{"compound": "sapphire (Al₂O₃)", "system": "Zn(Al)–Mg(Al), charge -1, spin 1/2, about C1 symmetry, nucleus: O with 2 Al at 1.86 to 1.97 Å, 1 Mg at 1.98 Å and 1 Zn at 2.08 Å, with the most spin", "method": "r²SCAN on HSE06 geometries", "remark": "HSE06, which gave the structure, may spread the hole too far", "CQ(¹⁷O) [MHz]": -8.31, "atomic spin population (Voronoi partitioning) [electrons]": 0.420}
{"compound": "HfZrO₄", "space_group": "Pc, no. 7", "system": "Sc(Hf)–Sc(Hf), polar orthorhombic phase, Hf and Zr in alternate (001) planes, charge -1, spin 1/2, about C1 symmetry, nucleus: O with 1 Hf at 2.02 Å, 1 Zr at 2.12 Å and 1 Sc at 2.16 Å, 2.68 Å from the atom with the most spin", "method": "PBEsol on HSE06 geometries", "remark": "this charge is never the stable one; the sign means little, as η is near 1", "CQ(¹⁷O) [MHz]": 0.80}